r2SCAN+rVV10 run on amorphous Al18.5Si13.2Na9.5O58.8 (remark: a learned potential made the glass) finished: density = 2.574 g/cm³, Young's modulus = 82.3 GPa, mean coordination of the cations = 4.45, mean bond length = 1.920 Å, formation energy = -2.99 eV/atom